First-principles data

r2SCAN run on silicon carbide (P63mc (6H)) (remark: a coarse k-mesh leaves it low) finished: ε∞ = 6.5